With HSE06, we obtain for aluminum hopping between interstitial positions in diamond-cubic Ge in Fd3̄m (path: the lowest for long-range travel, charge +1) an activation barrier for hopping of 1.11 eV.
With r²SCAN ΔSCF on r²SCAN+rVV10 geometries, we obtain for an Al atom (bonded to 3 C, and to N of the surface) of intact adsorbed AlMe3 on clean (100) surface of TiN (coverage 0.86 per nm²) (remark: not checked against measurements) a core-level Al 2p3/2 binding-energy shift (relative to Al bonded to 3 C in gaseous AlMe3, after adding the adsorbate-free surface's work function) of -3.17 eV, an initial-state part of the Al 2p3/2 shift (relative to Al bonded to 3 C in gaseous AlMe3, after adding the adsorbate-free surface's work function) of -0.75 eV and a final-state (screening) part of the Al 2p3/2 shift (relative to Al bonded to 3 C in gaseous AlMe3, after adding the adsorbate-free surface's work function) of -2.42 eV.
Calculations on a Ga₂Se₃ monolayer (α-In₂Se₃ prototype) (at +1% biaxial strain, uniform polarization reversal at fixed lattice, starting with the fourfold metal below and sixfold above, s is the path length over all atoms) with r²SCAN+rVV10 (remark: not checked against measurements) yield a height of the middle anion above the metals' mean at s = 0.29 Å of 0.36 Å, a height of the middle anion above the metals' mean at s = 0.5 Å of 0.34 Å, a height of the middle anion above the metals' mean at s = 0.74 Å of 0.31 Å, a height of the middle anion above the metals' mean at s = 0.98 Å of 0.27 Å, a height of the middle anion above the metals' mean at s = 1.23 Å of 0.22 Å and a height of the middle anion above the metals' mean at s = 1.59 Å of 0.14 Å.
With optB88-vdW//r²SCAN+rVV10, we obtain for the reaction O-H* + acetone → O-(acetone·H)* on a-Al₂O₃ with a surface OH coverage of 7.2 per nm² (1.11 nm² cell) (remark: r2SCAN+rVV10 missed its lab check on barriers; includes a surface proton's move; one patch of a glass that a learned potential made; the slab has a lower form) an activation energy from the adsorbed state of 1.20 eV.